formula; space group; method; mean atomic volume [Å³/atom]
Nd₆TcO₁₂; R3̄; r²SCAN; 15.1